aqueous [Zn(C4H4O4)(H2O)5], octahedral, singlet, ligand bound by 1 carboxyl O; ligand, in any protonation state: succinate; ωB97M-V/SMD//B3LYP-D4 with no outer waters; Wiberg bond order from Zn to the ligand's carboxyl O 0.13; lowest Wiberg bond order from Zn to water 0.10; highest Wiberg bond order from Zn to water 0.11
[Zn(C4H4O6)(H2O)5] in water, octahedral, singlet, ligand bound by 1 carboxyl O, protonated at alcohol O ×2; ligand, in any protonation state: L-tartrate; ωB97M-V/SMD//B3LYP-D4 with no outer waters; Wiberg bond order from Zn to the ligand's carboxyl O 0.13; lowest Wiberg bond order from Zn to water 0.10; highest Wiberg bond order from Zn to water 0.12